Relaxed structures from a DFT study of Sn on Te's site in BiSbTe3 (P2/m)

They can include metastable forms and reference structures, such as a clean host or a free molecule. Learned potentials proposed many of the starting structures, and made any amorphous part.

A periodic cell (Bi20Sb20SnTe59, charge -1, atomic moments summing to 0.6 μB), relaxed in r2SCAN+rVV10:
100
Lattice="10.0357 4.3389 -10.3972 -2.5098 13.0166 10.3928 12.5419 4.3389 10.384" pbc="T T T"
Te 7.571 4.311 -6.66
Sn 11.236 6.497 -6.272
Te 13.865 6.515 -3.781
Te 9.997 8.671 -3.752
Te 9.999 4.388 -3.741
Te 6.335 6.508 -3.745
Bi 12.585 8.721 -2.076
Sb 8.757 10.881 -2.055
Bi 5.006 4.325 -1.978
Sb 8.776 6.528 -2.032
Sb 16.323 6.526 -2.023
Te 3.753 2.182 0.014
Te 7.539 4.351 -0.009
Te 3.758 6.505 -0.002
Te 11.3 6.519 -0.013
Te 7.536 8.684 -0.013
Te 15.055 8.679 -0.017
Te 11.289 10.849 -0.02
Te 7.527 13.014 -0.007
Bi 10.037 4.348 2.009
Sb 6.276 6.517 1.975
Sb 13.816 6.507 1.963
Bi 2.509 8.676 2.03
Bi 10.024 8.677 2.009
Bi 17.552 8.69 1.996
Sb 6.292 10.846 1.985
Sb 13.81 10.849 1.967
Bi 10.044 13.025 2.005
Bi 17.555 13.02 1.997
Sb 6.293 15.2 1.967
Sb 13.815 15.197 1.958
Bi 2.435 4.263 2.309
Sb 21.422 10.863 2.324
Bi 9.975 17.446 2.281
Te 5.115 4.333 3.705
Te 8.713 6.502 3.737
Te 16.247 6.515 3.727
Te 5.094 8.67 3.686
Te 12.619 8.67 3.664
Te 16.24 10.849 3.725
Te 8.725 10.853 3.736
Te 5.094 13.015 3.67
Te 12.625 13.02 3.662
Te 20.106 13.046 3.732
Te 16.242 15.186 3.715
Te 12.635 17.341 3.69
Te 1.171 6.55 3.797
Te 8.709 15.149 3.772
Te 3.839 6.535 6.635
Te 3.823 10.879 6.639
Te 11.363 15.199 6.633
Te 18.874 15.191 6.626
Te 7.493 4.353 6.718
Te 11.369 6.519 6.651
Te -0.078 8.705 6.696
Te 7.486 8.69 6.711
Te 14.975 8.683 6.724
Te 11.372 10.847 6.652
Te 7.46 13.03 6.693
Te 14.978 13.032 6.699
Te 3.815 15.192 6.657
Te 14.989 17.37 6.687
Bi 17.583 17.348 8.323
Bi 10.087 4.349 8.396
Sb 6.322 6.522 8.432
Sb 13.786 6.514 8.426
Bi 2.49 8.727 8.364
Bi 10.082 8.677 8.401
Sb 6.253 10.838 8.364
Bi 2.484 13.035 8.409
Bi 10.052 13.02 8.35
Bi 17.526 12.959 8.387
Sb 6.249 15.178 8.375
Sb 13.8 15.176 8.374
Bi 10.053 17.376 8.354
Sb 13.775 10.808 8.454
Sb -1.273 10.893 8.453
Te 8.784 6.511 10.371
Te 5.02 8.684 10.375
Te 12.57 8.689 10.391
Te 1.245 10.861 10.383
Te 8.794 10.862 10.385
Te -2.484 13.017 10.408
Te 5.031 13.043 10.37
Te 12.539 13.015 10.392
Te 8.79 15.197 10.374
Te 16.308 15.193 10.383
Te 12.546 17.36 10.384
Te 16.307 19.522 10.382
Sb 11.312 10.848 12.359
Bi 7.527 13.033 12.409
Sb 3.768 15.2 12.352
Sb 11.301 15.191 12.367
Bi 15.036 17.354 12.41
Te 10.11 13.011 14.062
Te 6.202 15.189 14.123
Te 13.729 15.177 14.134
Te 10.11 17.346 14.066
Te 8.857 15.207 17.038
Te 12.46 17.379 17.106

A periodic cell (Bi20Sb20SnTe59, charge +1, atomic moments summing to 0.6 μB), relaxed in r2SCAN+rVV10:
100
Lattice="10.0357 4.3389 -10.3972 -2.5098 13.0166 10.3928 12.5419 4.3389 10.384" pbc="T T T"
Te 10.034 4.349 -10.364
Te 7.522 4.296 -6.595
Sn 11.074 6.633 -5.89
Te 10.062 8.558 -3.852
Te 10.03 4.376 -3.746
Te 6.325 6.515 -3.739
Te 13.918 6.498 -3.742
Bi 12.589 8.65 -2.067
Bi 5.031 4.334 -2.021
Sb 8.793 6.485 -2.04
Sb 16.331 6.507 -1.941
Sb 8.687 11.034 -1.905
Te 3.777 2.183 0.016
Te 7.548 4.353 -0.016
Te 11.296 6.509 -0.012
Te 7.541 8.668 0.009
Te 15.029 8.681 0.014
Te 18.824 10.829 -0.005
Te 11.279 10.867 0.005
Te 7.538 12.994 -0.028
Te 15.019 13.03 -0.005
Te 3.754 6.447 0.053
Te 11.277 15.192 0.063
Bi 10.137 17.235 1.886
Bi 10.038 4.332 2.021
Sb 6.301 6.511 1.985
Sb 13.807 6.483 1.991
Bi 10.033 8.648 2.021
Bi 2.514 8.66 2.037
Bi 17.514 8.673 2.006
Sb 6.286 10.801 2.01
Sb 13.797 10.818 2.003
Bi 17.531 12.989 1.988
Bi 10.039 12.952 2.075
Sb 13.86 15.145 2.051
Sb 6.275 15.265 2.085
Bi 2.474 4.22 2.28
Sb 21.395 10.883 2.455
Te 5.115 4.321 3.709
Te 8.721 6.486 3.75
Te 16.235 6.497 3.749
Te 5.092 8.66 3.699
Te 12.607 8.66 3.692
Te 16.227 10.83 3.743
Te 5.102 13.005 3.7
Te 12.62 13.001 3.713
Te 8.751 15.214 3.749
Te 12.63 17.344 3.66
Te 1.189 6.5 3.785
Te 8.722 10.802 3.769
Te 20.043 13.051 3.769
Te 16.278 15.162 3.756
Te 3.86 6.48 6.622
Te 3.825 10.858 6.633
Te 11.363 15.188 6.644
Te 11.371 6.52 6.66
Te -0.102 8.725 6.745
Te 7.489 8.665 6.738
Te 14.982 8.69 6.728
Te 11.379 10.843 6.672
Te 7.458 13.012 6.715
Te 14.981 13.015 6.739
Te 3.828 15.157 6.663
Te 18.855 15.209 6.698
Te 14.958 17.38 6.712
Te 7.472 4.359 6.75
Bi 2.56 8.591 8.256
Bi 10.063 4.347 8.374
Sb 13.787 6.54 8.436
Bi 10.088 8.675 8.411
Sb 6.261 10.809 8.382
Sb -1.312 10.957 8.426
Bi 2.503 13.024 8.371
Bi 10.045 13.001 8.361
Bi 17.529 12.976 8.424
Sb 6.239 15.103 8.445
Sb 13.79 15.156 8.389
Bi 10.072 17.349 8.377
Bi 17.525 17.363 8.352
Sb 6.376 6.507 8.5
Sb 13.771 10.787 8.495
Te 12.569 8.667 10.419
Te 8.778 10.844 10.396
Te 5.032 13.026 10.372
Te 12.533 13 10.421
Te 8.784 15.181 10.391
Te 16.308 15.178 10.406
Te 12.548 17.357 10.413
Te 16.327 19.525 10.417
Sb 11.318 10.84 12.363
Bi 7.547 13.016 12.422
Sb 3.797 15.187 12.372
Sb 11.308 15.179 12.407
Bi 15.051 17.353 12.438
Te 10.109 12.993 14.08
Te 6.216 15.178 14.135
Te 13.741 15.166 14.148
Te 10.099 17.34 14.089
Te 8.842 15.202 17.04
Te 12.466 17.394 17.106

A periodic cell (Bi20Sb20SnTe59, charge -2), relaxed in r2SCAN+rVV10:
100
Lattice="10.0357 4.3389 -10.3972 -2.5098 13.0166 10.3928 12.5419 4.3389 10.384" pbc="T T T"
Te 10.051 4.348 -10.37
Te 7.581 4.324 -6.66
Sn 11.241 6.506 -6.177
Te 6.323 6.493 -3.757
Te 13.854 6.506 -3.8
Te 9.975 8.659 -3.755
Te 9.979 4.346 -3.745
Bi 12.578 8.733 -2.082
Sb 8.749 10.852 -2.059
Bi 4.994 4.314 -1.979
Sb 8.757 6.522 -2.041
Sb 16.302 6.522 -2.037
Te 3.747 2.17 0.014
Te 7.528 4.339 -0.01
Te 3.756 6.505 -0.015
Te 11.289 6.511 -0.014
Te 7.528 8.673 -0.016
Te 15.045 8.668 -0.019
Te 11.279 10.837 -0.011
Te 7.52 13.019 0.004
Te 15.043 13.009 -0.008
Te 11.283 15.181 -0.01
Bi 10.027 4.35 2.01
Sb 6.259 6.501 1.986
Sb 13.804 6.511 1.967
Bi 2.494 8.651 2.033
Bi 10.014 8.678 2.011
Bi 17.563 8.688 2.008
Sb 6.281 10.842 1.99
Sb 13.796 10.85 1.965
Bi 10.025 13.04 2.013
Bi 17.55 13.004 2.015
Sb 6.289 15.192 1.964
Sb 13.788 15.208 1.97
Bi 2.413 4.202 2.3
Sb 21.486 10.838 2.311
Bi 9.934 17.489 2.289
Te 5.086 4.342 3.72
Te 8.695 6.507 3.741
Te 16.238 6.52 3.734
Te 5.08 8.674 3.69
Te 12.603 8.679 3.675
Te 8.71 10.854 3.74
Te 16.229 10.851 3.739
Te 5.082 13.015 3.677
Te 12.608 13.018 3.67
Te 20.114 13.044 3.725
Te 16.232 15.187 3.732
Te 12.615 17.367 3.706
Te 1.171 6.528 3.797
Te 8.696 15.173 3.782
Te 3.824 6.527 6.634
Te 11.36 10.829 6.647
Te 3.816 10.854 6.641
Te 11.352 15.178 6.621
Te 18.862 15.181 6.627
Te 7.483 4.332 6.719
Te 11.359 6.499 6.652
Te -0.088 8.693 6.708
Te 7.472 8.67 6.713
Te 14.974 8.665 6.715
Te 7.449 13.002 6.696
Te 14.974 13.008 6.694
Te 3.81 15.174 6.655
Te 14.993 17.35 6.683
Bi 17.577 17.34 8.337
Bi 10.046 17.37 8.342
Bi 10.077 4.345 8.413
Sb 6.314 6.517 8.447
Sb 13.782 6.505 8.426
Bi 2.477 8.727 8.389
Bi 10.075 8.664 8.409
Sb 6.241 10.831 8.375
Bi 17.519 12.949 8.397
Bi 2.482 13.031 8.421
Bi 10.045 13.005 8.351
Sb 6.247 15.19 8.367
Sb 13.796 15.17 8.367
Sb 13.775 10.8 8.455
Sb -1.278 10.881 8.462
Te 8.75 6.512 10.367
Te 12.557 8.681 10.395
Te 8.778 10.85 10.391
Te 5.013 13.022 10.394
Te 12.536 13.014 10.387
Te 8.78 15.19 10.378
Te 16.298 15.186 10.382
Te 12.534 17.354 10.383
Te 16.303 19.522 10.398
Sb 11.304 10.829 12.382
Bi 7.508 13.018 12.423
Sb 3.75 15.195 12.382
Sb 11.289 15.186 12.372
Bi 15.031 17.348 12.414
Te 10.098 13.02 14.073
Te 6.197 15.198 14.133
Te 13.724 15.176 14.136
Te 10.1 17.363 14.071
Te 8.854 15.197 17.05
Te 12.467 17.361 17.11

A periodic cell (Bi20Sb20SnTe59), relaxed in r2SCAN+rVV10:
100
Lattice="10.0357 4.3389 -10.3972 -2.5098 13.0166 10.3928 12.5419 4.3389 10.384" pbc="T T T"
Te 7.528 4.29 -6.642
Sn 11.18 6.393 -6.284
Te 10.135 4.611 -3.961
Te 6.308 6.485 -3.765
Te 13.908 6.521 -3.815
Te 9.981 8.7 -3.78
Sb 8.79 6.564 -2.129
Bi 12.59 8.724 -2.094
Sb 8.756 10.897 -2.075
Bi 5.004 4.291 -1.972
Sb 16.343 6.517 -2.042
Te 3.74 2.151 0.014
Te 7.535 4.335 -0.015
Te 3.735 6.448 0.034
Te 11.298 6.508 -0.041
Te 7.521 8.651 -0.011
Te 15.044 8.664 -0.035
Te 11.289 10.837 -0.045
Te 7.514 13.002 0
Te 7.544 17.342 0.011
Sb 6.299 6.524 1.948
Sb 13.801 6.481 1.945
Bi 10.036 4.341 1.984
Bi 2.512 8.682 2.024
Bi 10.028 8.658 1.987
Bi 17.527 8.67 1.999
Sb 6.278 10.825 1.988
Sb 13.809 10.805 1.951
Bi 10.012 12.984 1.992
Bi 17.535 12.996 1.983
Sb 13.778 15.131 2.047
Sb 6.282 15.168 1.966
Sb 21.363 10.801 2.336
Bi 9.97 17.364 2.265
Bi 2.466 4.294 2.36
Te 5.125 4.35 3.72
Te 8.725 6.51 3.721
Te 16.228 6.508 3.728
Te 5.093 8.672 3.681
Te 12.617 8.683 3.656
Te 8.728 10.838 3.73
Te 16.219 10.843 3.724
Te 5.081 13.011 3.671
Te 12.61 13.004 3.678
Te 20.081 13.027 3.727
Te 16.243 15.185 3.717
Te 12.636 17.341 3.695
Te 1.175 6.548 3.811
Te 8.707 15.113 3.781
Te 3.842 6.51 6.61
Te 11.368 6.499 6.639
Te 3.815 10.839 6.604
Te 11.367 10.821 6.645
Te 3.806 15.149 6.647
Te 11.366 15.172 6.603
Te 18.852 15.161 6.619
Te 7.504 4.321 6.7
Te 7.493 8.634 6.679
Te -0.098 8.681 6.681
Te 14.978 8.654 6.715
Te 7.451 12.979 6.678
Te 14.981 12.995 6.695
Te 14.997 17.338 6.672
Bi 2.489 8.699 8.337
Sb 6.245 10.758 8.309
Bi 10.049 13.005 8.341
Bi 17.576 17.349 8.317
Bi 10.082 17.404 8.288
Bi 10.094 4.343 8.391
Sb 6.316 6.498 8.423
Sb 13.785 6.508 8.415
Bi 10.09 8.654 8.405
Bi 2.435 13.005 8.387
Bi 17.528 12.955 8.379
Sb 6.184 15.04 8.401
Sb 13.794 15.155 8.351
Sb 13.76 10.774 8.46
Sb -1.289 10.897 8.474
Te 5.053 13.078 10.288
Te 8.757 6.494 10.359
Te 5.019 8.678 10.35
Te 12.57 8.663 10.396
Te 1.258 10.829 10.357
Te 8.789 10.841 10.38
Te 12.534 12.999 10.388
Te 8.793 15.192 10.36
Te 16.296 15.167 10.389
Te 12.534 17.347 10.37
Te 16.312 19.51 10.387
Sb 11.296 10.828 12.338
Sb 3.768 15.23 12.328
Bi 7.539 13.035 12.393
Sb 11.29 15.18 12.352
Bi 15.028 17.346 12.411
Te 10.095 13.004 14.052
Te 6.204 15.196 14.106
Te 13.723 15.178 14.129
Te 10.1 17.354 14.055
Te 8.848 15.181 17.032
Te 12.436 17.339 17.087

A periodic cell (Bi20Sb20SnTe59), relaxed in r2SCAN+rVV10:
100
Lattice="10.0357 4.3389 -10.3972 -2.5098 13.0166 10.3928 12.5419 4.3389 10.384" pbc="T T T"
Te 10.061 4.352 -10.367
Te 7.548 4.309 -6.647
Sn 11.211 6.526 -6.274
Te 10.183 8.296 -4.044
Te 6.337 6.475 -3.775
Te 13.947 6.471 -3.781
Te 10.003 4.243 -3.726
Bi 12.601 8.632 -2.159
Sb 8.812 6.424 -2.139
Bi 5.016 4.314 -1.994
Sb 16.353 6.51 -1.982
Sb 8.69 11.035 -1.996
Te 7.571 12.959 -0.111
Te 3.755 2.184 0.041
Te 7.541 4.337 -0.013
Te 3.775 6.512 -0.037
Te 11.311 6.494 -0.046
Te 7.551 8.658 -0.041
Te 15.029 8.672 -0.026
Te 11.282 10.835 -0.032
Te 15.017 13.019 -0.014
Te 11.24 15.238 0.085
Sb 13.809 6.48 1.948
Sb 6.307 10.764 1.945
Bi 10.041 4.332 2.002
Sb 6.287 6.495 1.961
Bi 10.028 8.636 1.975
Bi 2.511 8.673 2.005
Bi 17.516 8.673 1.977
Sb 13.784 10.81 1.97
Bi 10.073 12.934 2.015
Bi 17.526 12.998 1.983
Sb 13.841 15.161 1.992
Sb 6.274 15.26 2.068
Bi 10.072 17.29 2.168
Bi 2.437 4.29 2.299
Sb 21.404 10.912 2.319
Te 5.11 4.338 3.707
Te 8.712 6.488 3.721
Te 16.25 6.493 3.705
Te 12.602 8.644 3.658
Te 5.094 8.671 3.663
Te 8.716 10.788 3.719
Te 16.221 10.82 3.714
Te 5.11 12.993 3.654
Te 12.612 12.977 3.681
Te 20.064 13.051 3.721
Te 16.262 15.16 3.736
Te 12.65 17.323 3.695
Te 1.174 6.571 3.782
Te 8.734 15.116 3.776
Te 3.831 6.517 6.604
Te 11.374 10.84 6.641
Te 3.819 10.875 6.644
Te 11.364 15.162 6.622
Te 18.87 15.225 6.622
Te 7.498 4.365 6.733
Te 11.386 6.534 6.655
Te 7.492 8.674 6.73
Te 14.992 8.684 6.717
Te -0.082 8.756 6.717
Te 7.457 12.996 6.699
Te 14.99 13.021 6.686
Te 3.82 15.149 6.672
Te 14.973 17.382 6.668
Bi 2.54 8.643 8.293
Bi 10.049 12.99 8.343
Sb 13.807 15.16 8.35
Bi 17.547 17.361 8.293
Bi 10.095 4.356 8.376
Sb 13.795 6.543 8.437
Bi 10.1 8.688 8.405
Sb 6.244 10.811 8.373
Sb 13.791 10.813 8.448
Sb -1.285 10.976 8.448
Bi 2.492 13.043 8.44
Bi 17.546 12.952 8.388
Sb 6.25 15.124 8.404
Bi 10.087 17.324 8.371
Sb 6.373 6.514 8.481
Te 16.319 15.186 10.34
Te 8.773 6.5 10.36
Te 12.566 8.694 10.404
Te 8.781 10.848 10.394
Te 5.02 13 10.418
Te 12.543 13.013 10.382
Te 8.795 15.175 10.378
Te 12.562 17.352 10.37
Te 16.351 19.521 10.391
Sb 11.31 10.866 12.342
Bi 7.531 13.015 12.42
Sb 3.775 15.199 12.352
Sb 11.313 15.188 12.378
Bi 15.075 17.349 12.402
Te 10.115 13.018 14.064
Te 6.211 15.187 14.122
Te 13.752 15.176 14.12
Te 10.11 17.346 14.061
Te 8.87 15.228 17.027
Te 12.49 17.415 17.114

A periodic cell (Bi20Sb20SnTe59, charge +2), relaxed in r2SCAN+rVV10:
100
Lattice="10.0357 4.3389 -10.3972 -2.5098 13.0166 10.3928 12.5419 4.3389 10.384" pbc="T T T"
Te 7.496 4.309 -6.594
Sn 11.023 6.533 -5.701
Te 10.045 4.47 -3.81
Te 6.33 6.549 -3.774
Te 13.944 6.538 -3.76
Te 10.042 8.615 -3.838
Bi 5.036 4.337 -2.089
Bi 12.591 8.684 -2.091
Sb 8.785 6.54 -2.019
Sb 16.325 6.529 -1.949
Sb 8.713 11.081 -1.889
Te 3.803 2.174 -0.066
Te 7.547 4.373 -0.062
Te 11.297 6.532 -0.042
Te 7.522 8.683 -0.012
Te 15.024 8.7 0
Te 11.27 10.902 -0.025
Te 7.522 13.019 -0.027
Te 3.755 6.469 0.054
Te 11.263 15.229 0.052
Bi 2.615 4.433 1.904
Bi 17.532 13.017 1.948
Bi 10.134 17.277 1.871
Bi 10.046 4.351 1.978
Sb 6.353 6.536 1.997
Sb 13.807 6.497 1.97
Bi 2.494 8.715 2.048
Bi 10.039 8.679 1.985
Bi 17.503 8.696 1.989
Sb 6.274 10.827 2.011
Sb 13.803 10.832 1.988
Bi 10.022 12.985 2.056
Sb 13.839 15.133 2.061
Sb 6.279 15.305 2.067
Sb 21.384 10.884 2.527
Te 5.11 4.333 3.647
Te 12.644 17.374 3.632
Te 1.201 6.461 3.715
Te 8.751 6.512 3.734
Te 16.228 6.521 3.73
Te 5.096 8.672 3.69
Te 12.608 8.684 3.672
Te 16.224 10.861 3.72
Te 5.11 13.03 3.685
Te 12.616 13.018 3.699
Te 16.279 15.184 3.726
Te 8.769 15.262 3.729
Te 8.725 10.822 3.75
Te 20.019 13.073 3.759
Te 3.863 6.491 6.594
Te 11.361 6.53 6.623
Te 3.827 10.841 6.566
Te 11.366 10.857 6.63
Te 3.819 15.152 6.625
Te 11.374 15.216 6.618
Te 18.861 15.279 6.643
Te 7.468 4.367 6.736
Te -0.12 8.733 6.732
Te 7.477 8.65 6.691
Te 14.968 8.703 6.684
Te 7.46 13.014 6.685
Te 14.979 13.029 6.72
Te 14.958 17.397 6.7
Bi 2.561 8.612 8.223
Bi 10.053 8.682 8.35
Sb 6.268 10.797 8.336
Bi 2.477 12.991 8.284
Bi 10.043 13.028 8.333
Bi 17.586 13.103 8.288
Bi 10.092 17.39 8.338
Bi 10.055 4.373 8.36
Sb 13.784 6.553 8.387
Sb -1.332 10.98 8.427
Sb 13.79 15.173 8.369
Bi 17.507 17.409 8.359
Sb 6.376 6.512 8.485
Sb 13.72 10.785 8.45
Sb 6.19 15.023 8.478
Te 8.774 10.859 10.345
Te 5.027 13.033 10.297
Te 12.538 4.375 10.398
Te 8.791 6.507 10.371
Te 4.968 8.716 10.36
Te 12.542 8.67 10.366
Te 12.531 13.005 10.404
Te 8.791 15.206 10.353
Te 16.302 15.172 10.402
Te 12.545 17.371 10.403
Te 16.335 19.543 10.415
Sb 11.325 10.85 12.335
Bi 7.561 13.025 12.385
Sb 3.812 15.218 12.366
Sb 11.306 15.2 12.376
Bi 15.054 17.376 12.425
Te 10.104 13.001 14.051
Te 6.23 15.192 14.1
Te 13.721 15.196 14.146
Te 10.09 17.349 14.059
Te 8.822 15.207 17.035
Te 12.43 17.383 17.055

A periodic cell (Bi20Sb20SnTe59, charge +2), relaxed in r2SCAN+rVV10:
100
Lattice="10.0357 4.3389 -10.3972 -2.5098 13.0166 10.3928 12.5419 4.3389 10.384" pbc="T T T"
Te 7.481 4.289 -6.583
Sn 11.026 6.569 -5.712
Te 10.051 4.475 -3.837
Te 6.321 6.518 -3.774
Te 13.933 6.518 -3.76
Te 10.016 8.617 -3.81
Bi 5.04 4.303 -2.082
Bi 12.586 8.666 -2.078
Sb 8.775 6.517 -2.027
Sb 16.326 6.502 -1.952
Sb 8.7 11.061 -1.881
Te 3.797 2.148 -0.057
Te 7.544 4.341 -0.048
Te 11.284 6.499 -0.037
Te 7.513 8.651 -0.011
Te 15.021 8.672 0.006
Te 22.561 8.686 0.007
Te 18.814 10.822 -0.021
Te 11.26 10.873 -0.025
Te 7.51 12.996 -0.018
Te 3.755 6.447 0.053
Te 11.261 15.196 0.052
Bi 2.607 4.414 1.913
Bi 10.123 17.243 1.867
Bi 10.037 4.316 1.983
Sb 6.355 6.506 1.989
Sb 13.796 6.46 1.969
Bi 10.033 8.647 1.99
Bi 2.486 8.692 2.046
Bi 17.495 8.671 1.998
Sb 6.265 10.798 2.015
Sb 13.798 10.792 1.986
Bi 17.519 12.988 1.953
Bi 10.006 12.95 2.066
Sb 13.83 15.1 2.087
Sb 6.264 15.272 2.075
Sb 21.371 10.857 2.52
Te 12.634 17.343 3.641
Te 5.104 4.311 3.652
Te 1.185 6.441 3.717
Te 8.746 6.484 3.735
Te 16.213 6.489 3.724
Te 5.087 8.648 3.688
Te 12.597 8.649 3.669
Te 16.207 10.832 3.719
Te 5.093 12.999 3.683
Te 12.601 12.985 3.708
Te 8.753 15.219 3.739
Te 16.272 15.157 3.732
Te 8.708 10.789 3.756
Te 20.006 13.046 3.753
Te 3.849 6.467 6.593
Te 11.36 6.503 6.631
Te 3.823 10.82 6.572
Te 11.365 10.826 6.642
Te 3.822 15.122 6.63
Te 11.365 15.186 6.625
Te 18.856 15.253 6.648
Te 7.466 4.341 6.741
Te 7.477 8.623 6.697
Te -0.127 8.716 6.737
Te 14.973 8.675 6.697
Te 7.448 12.983 6.694
Te 14.974 13.009 6.725
Te 14.95 17.366 6.702
Bi 2.559 8.584 8.221
Sb 6.26 10.756 8.341
Bi 2.471 12.971 8.286
Bi 10.033 12.994 8.338
Bi 17.58 13.075 8.289
Bi 10.085 17.369 8.33
Bi 10.049 4.349 8.36
Sb 13.778 6.526 8.398
Bi 10.056 8.656 8.362
Sb -1.34 10.956 8.445
Sb 13.775 15.15 8.375
Bi 17.497 17.386 8.353
Sb 6.367 6.487 8.494
Sb 13.72 10.766 8.456
Sb 6.185 14.983 8.488
Te 5.025 13.011 10.298
Te 12.527 8.634 10.383
Te 4.964 8.689 10.364
Te 8.764 10.831 10.355
Te 12.521 12.975 10.404
Te 8.776 15.174 10.356
Te 16.292 15.15 10.396
Te 12.535 17.341 10.396
Te 16.319 19.523 10.414
Sb 11.314 10.824 12.336
Bi 7.553 13.002 12.391
Sb 3.81 15.196 12.363
Sb 11.294 15.166 12.373
Bi 15.04 17.349 12.415
Te 10.093 12.976 14.051
Te 6.215 15.162 14.108
Te 13.706 15.169 14.138
Te 10.079 17.316 14.059
Te 8.822 15.19 17.038
Te 12.427 17.351 17.068

A periodic cell (Bi10Sb10SnTe29, charge +2), relaxed in r2SCAN+rVV10:
50
Lattice="-7.5259 8.6777 0.0044 5.0161 4.3389 10.3884 2.5098 8.6777 -10.3928" pbc="T T T"
Bi -2.437 12.992 -8.453
Sb 1.301 10.752 -7.926
Te -0.105 8.61 -6.626
Te 0.079 13.004 -6.643
Te -3.843 15.542 -6.6
Sn 3.574 10.065 -6.022
Te -1.229 6.472 -3.787
Te -1.21 10.889 -3.797
Te 2.469 13.026 -3.759
Te -1.214 15.241 -3.791
Te 2.399 8.806 -3.689
Te -5.16 12.989 -3.712
Bi -2.429 8.713 -2.088
Bi -2.485 13.049 -2.12
Bi 5.064 12.964 -2.107
Bi -2.452 17.371 -2.07
Sb -6.273 10.791 -2.038
Sb 1.267 10.977 -1.993
Sb 1.1 6.269 -1.916
Sb 1.268 15.279 -1.935
Te -0.031 4.317 -0.101
Te -3.736 10.881 -0.098
Te -3.733 6.525 -0.018
Te -0.001 8.66 -0.003
Te 3.731 10.892 -0.012
Te -0.062 13.067 -0.038
Te 3.727 15.265 0.033
Te -0.02 17.35 0.006
Te 3.675 6.435 0.074
Bi -4.833 8.645 1.779
Sb -1.212 10.86 1.934
Bi 2.624 4.426 1.967
Sb -1.127 6.528 1.983
Bi 2.519 8.754 2.033
Sb 6.279 10.981 2.042
Bi 2.394 13.037 1.976
Sb -1.209 15.275 2.05
Te -2.381 8.644 3.605
Te 5.118 8.723 3.704
Te 1.178 10.875 3.749
Te -2.433 12.982 3.672
Te 1.263 6.507 3.754
Te 1.2 15.25 3.756
Te 3.817 6.446 6.524
Te -3.712 10.82 6.602
Te -0.136 8.709 6.672
Te -0.087 12.985 6.685
Bi 2.494 8.555 8.175
Sb -1.244 10.917 8.466
Te -2.513 13.018 10.367

A periodic cell (Bi20Sb20SnTe59, charge +2), relaxed in r2SCAN+rVV10:
100
Lattice="10.0357 4.3389 -10.3972 -2.5098 13.0166 10.3928 12.5419 4.3389 10.384" pbc="T T T"
Te 7.425 4.253 -6.644
Sn 11.109 5.632 -6.043
Te 13.842 6.498 -3.793
Te 6.327 6.557 -3.769
Te 9.941 4.454 -3.65
Te 9.969 8.684 -3.718
Bi 5.052 4.349 -2.095
Bi 12.576 8.658 -2.114
Sb 16.311 6.506 -1.988
Sb 8.746 6.633 -1.956
Sb 8.757 10.942 -2.011
Te 3.815 2.179 -0.088
Te 7.514 4.357 -0.002
Te 11.259 6.544 -0.003
Te 7.48 8.694 0.023
Te 14.987 8.681 -0.015
Te 11.227 10.91 0.026
Te 7.503 13.018 0.007
Te 15.026 13.006 -0.022
Te 11.296 15.167 -0.015
Te 3.748 6.472 0.06
Bi 10.234 17.293 1.788
Bi 2.599 4.44 1.884
Bi 10.021 4.339 2.006
Sb 6.34 6.525 2.018
Sb 13.781 6.484 1.99
Bi 10.011 8.677 2.032
Bi 17.452 8.675 1.988
Sb 13.811 10.803 1.996
Sb 6.255 10.858 2.028
Bi 10.027 12.966 1.989
Bi 17.569 12.968 1.978
Sb 6.259 15.244 1.966
Bi 2.486 8.709 2.072
Sb 13.856 15.08 2.083
Sb 21.367 10.736 2.436
Te 12.644 17.322 3.635
Te 5.082 4.315 3.655
Te 1.188 6.45 3.717
Te 16.201 6.499 3.733
Te 5.079 8.682 3.712
Te 12.587 8.673 3.69
Te 16.211 10.84 3.735
Te 5.077 13.041 3.678
Te 12.597 12.989 3.699
Te 16.273 15.143 3.741
Te 8.66 15.457 3.726
Te 8.728 6.5 3.768
Te 8.698 10.873 3.756
Te 20.093 12.984 3.753
Te 3.846 6.471 6.587
Te 11.358 6.516 6.617
Te 3.831 10.822 6.574
Te 3.818 15.151 6.633
Te 11.331 15.204 6.648
Te 18.856 15.237 6.611
Te 7.45 4.342 6.729
Te 7.47 8.641 6.694
Te -0.09 8.689 6.704
Te 14.972 8.7 6.69
Te 11.353 10.855 6.651
Te 7.439 12.996 6.713
Te 14.962 13.038 6.719
Te 14.949 17.365 6.707
Bi 2.581 8.601 8.228
Bi 10.067 4.344 8.343
Bi 2.474 12.98 8.266
Bi 17.566 13.096 8.28
Sb 13.782 6.529 8.366
Bi 10.043 8.663 8.355
Sb 6.273 10.774 8.361
Sb -1.33 10.909 8.443
Bi 10.029 13.009 8.366
Sb 13.767 15.164 8.387
Bi 10.067 17.365 8.392
Bi 17.526 17.379 8.358
Sb 6.358 6.491 8.492
Sb 13.708 10.778 8.457
Sb 6.164 14.979 8.512
Te 5.003 13 10.323
Te 12.542 4.347 10.367
Te 8.775 6.482 10.36
Te 12.525 8.636 10.367
Te 8.759 10.828 10.367
Te 12.518 12.99 10.415
Te 8.758 15.182 10.384
Te 16.277 15.166 10.401
Te 12.517 17.358 10.41
Te 16.265 19.529 10.362
Sb 11.323 10.808 12.347
Bi 7.542 12.997 12.412
Sb 3.824 15.218 12.363
Sb 11.281 15.174 12.385
Bi 15.032 17.356 12.417
Te 10.09 12.969 14.061
Te 6.211 15.169 14.123
Te 13.697 15.191 14.149
Te 10.075 17.331 14.075
Te 8.828 15.176 17.026
Te 12.423 17.345 17.057
